compound & space group & method & result \\
\hline
I1 O3 Rb1 & R3m & MACE-MPA-0 (machine-learned potential) & C44 11.32 GPa; isotropic Poisson ratio (VRH) 0.225; polycrystalline P-wave velocity 2.836 km/s; transverse sound velocity vt of the polycrystalline aggregate 1.690 km/s; elastic Debye temperature θD 205.0 K \\
Ru3 Ta1 Ti2 & P4/mmm & DFT (PBEsol) & C44 95.50 GPa; direction-averaged ωp 4.205 eV; ab-plane unscreened plasma frequency 4.425 eV; unscreened plasma frequency along c 3.727 eV; orientation-averaged ρλ product 13.45 10⁻¹⁶ Ω m²; ρ0λ within the basal plane 12.73 10⁻¹⁶ Ω m² \\